First-principles data

With r2SCAN+rVV10, we obtain for the reaction O-GaEt2* + O3 → O-GaEt(OOOEt)* (oxidant's insertion; following O-H* + GaEt3 → O-GaEt2* + C2H6; the grafted Ga is bonded to one O and one OH of the surface) on low-cristobalite SiO₂(101) with 4.9 single silanol groups per square nanometre (A = 1.63 nm² per surface cell) (remark: not checked against measurements; a barrierless path may exist; a higher saddle may lie on the way; one determinant describes ozone poorly; the saddle covers only a later part of the step; the saddle covers only part of the step) a reverse barrier of 2.13 eV. With HSE06 (partly with r2SCAN force constants) + T-matrix and Boltzmann transport, we obtain for interstitial Au in β-Si3N4 in P63/m (charge +1, no free-carrier scattering, 1e20 defects/cm³, averaged over directions) (remark: the same calculation in r2SCAN missed its lab check on dopants that give free carriers; the defect's scattering is probably a little low; this method makes the pure crystal's conductivity far too high; a defect's relative effect may be much too large) a reduction of the lattice thermal conductivity at 300 K of 43 %. Calculations on Ru(CH3)Cp(CO)2 adsorbed on Ru(0001) precovered with 7.5 NH per nm² (in-plane cell area 1.59 nm²) with optB88-vdW//rev-vdW-DF2 (remark: the same calculation in rev-vdW-DF2 missed its lab check on clean surfaces; it may split as it lands; the layer has a lower arrangement that the search missed) yield a change in adsorption energy from the clean surface (positive if weaker) of 0.62 eV. With r2SCAN on HSE06 geometries, we obtain for a Mg_Ga-Mg_Ga pair in gallium(III) nitride (charge -1, spin 1/2, about Cs symmetry, nucleus: Ga with 4 N at 1.93 to 1.96 Å, 4.96 Å from the atom with the most spin, mean of 2 alike) a quadrupole coupling eQVzz/h of ⁶⁹Ga of -5.72 MHz and a net spin on the atom (in its Voronoi cell) of 0.001 electrons. With r2SCAN+rVV10, we obtain for the reaction AlMe* → Al* + Me* (further dissociation; following AlMe3 → AlMe2* + Me* and then AlMe2* → AlMe* + Me*; the grafted Al is bonded to four W of the surface) on bare W(110) (1.13 nm² cell) a Bader charge of the reacting W atom at the transition state of -0.09 e, a Bader charge of the reacting Al atom at the transition state of 0.97 e and a Bader charge of the reacting C atom at the transition state of -0.61 e. With rev-vdW-DF2, we obtain for atomic Cl adsorbed on Si-terminated NiSi2(111) precovered with 6.1 I per nm² (1.15 nm² cell) a net Bader charge on the adsorbate of -0.73 e, a work function change on adsorption of -0.03 eV and a highest harmonic wavenumber of the adsorbate of 324 cm-1. With harmonic transition-state theory on r2SCAN+rVV10//rev-vdW-DF2, we obtain for the reaction HCOOH* → HCO* + OH* on Mo(110) precovered with 2.3 (EtCp) per nm² (1.75 nm² cell) (remark: the same calculation in rev-vdW-DF2 missed its lab check on clean surfaces' barriers; any barrier to entering the layer is left out) a log10 of the reaction probability per collision from the gas (300 °C, if the layer doesn't block it) of 0.0. Calculations on a Pt_As center in arsenic(III) selenide in C2/m, monoclinic (4i site, CN = 6 (Se), mean d = 2.68 Å) with HSE (remark: this charge state isn't settled) yield a distance from the Pt atom to its nearest neighbour, Se (charge +1) of 2.47 Å, a displacement of the Pt atom from the lattice site (charge +1) of 0.18 Å, a distance from the Pt atom to its nearest neighbour, Se (charge -3) of 2.39 Å and a displacement of the Pt atom from the lattice site (charge -3) of 1.38 Å. Calculations on the activated complex of the insertion SiCl₄(g) + GeH₂(g) → GeH₂ClSiCl₃(g) (S = 0 pathway) with ωB97X-D3(BJ) yield a magnitude of the imaginary frequency of 154 cm-1 and a total Hirshfeld charge on the first reactant's atoms of -0.01 e. With LAK on r2SCAN geometries, we obtain for an O atom (bonded to 1 Ga and 2 Zn; 2.88 Å from the defect) at interstitial H (charge -1; as H on metal; nearest metals Zn at 1.6 Å, Zn at 1.7 Å, Ga at 2.5 Å, Zn at 2.9 Å and Zn at 2.9 Å) in non-crystalline Ga-Zn oxide of metal composition Ga:Zn = 1:2 (remark: such values missed their lab check; a learned potential made the glass; usually not the lowest form at this charge; includes a lasting rearrangement of the glass) a quadrupole coupling C_Q of ¹⁷O of 4.30 MHz. With HISS, we obtain for a Se vacancy near the h-BN/monolayer WSe₂ interface (1.6 Å from interface 1 in monolayer WSe₂) (remark: one site in one model; shallow levels aren't counted; includes a wider rearrangement of the stack) a stable charge with the Fermi level at the VBM of monolayer WSe2 of 0.00 e and a stable charge with the Fermi level at the CBM of monolayer WSe2 of -1 e. Calculations on SiHMe3 adsorbed on bare hexagonal La2O3(0001) (0.83 intact molecules per nm²) with rev-vdW-DF2//r2SCAN+rVV10 (remark: not checked against measurements; at best metastable, as a reacted form is lower in r2SCAN+rVV10) yield an adsorption energy (negative if bound) of -0.39 eV. With LAK on r2SCAN geometries, we obtain for GaSb (F-43m) with C on 6.25% of the Ga sites (1.1×10²¹ cm⁻³) (periodic array of neutral dopants, at the undoped r2SCAN+rVV10 lattice, no spin-orbit coupling) (remark: not checked against measurements; its carriers are neither clearly free nor bound) a calculated mean energy of the minority-spin impurity band in the gap (above the valence band edge) of 0.63 eV, a calculated bottom of the minority-spin impurity band in the gap (above the valence band edge) of 0.00 eV, a calculated top of the minority-spin impurity band in the gap (above the valence band edge) of 0.81 eV, a filling of the minority-spin impurity band in the gap of 39 %, a share on C of the minority-spin impurity band in the gap of 13 % and a share on C's neighbors of the minority-spin impurity band in the gap of 40 %. Calculations on the gas-phase protolysis Si(CH3)(N(CH3)2)(NH2)2 + NH3 → Si(N(CH3)2)(NH2)3 + CH4 with PW6B95-D3(BJ)//ωB97X-D3(BJ) (remark: the same calculation in ωB97M-V missed its lab check on activation energies) yield an activation enthalpy at 298 K (from separated reactants, singlet path) of 179.7 kJ/mol. With r2SCAN+rVV10, we obtain for the reaction SiF4(g) → SiF3* + F* (dissociative adsorption; SiF3 goes to the Si rest atom and F to the Si adatom) at an adatom and the nearest rest atom (bare Si and bare Si) on clean adatom-reconstructed Si(111)-2×2 (in-plane supercell area of 1.54 nm²) (remark: its k-points omit Γ, so the gap may be too wide) a calculated gap of the thin slab with its surface states (before the step) of 0.78 eV, a calculated gap of the thin slab with its surface states (at the transition state) of 0.76 eV and a calculated gap of the thin slab with its surface states (with the products adsorbed) of 0.71 eV. With r2SCAN molecular dynamics, we obtain for the recoil ejection of N from the surface of freestanding monolayer h-BN (one run with a 20.71 eV kick on the outermost N, 3-fold N-B bonded to the surface, 25° from the outward normal at a random open azimuth, 4.06 nm² surface cell at 0 K) a force pulling the N back (at 39.62 fs) of 0.97 eV/Å and a force pulling the N back (at 49.08 fs) of 0.32 eV/Å.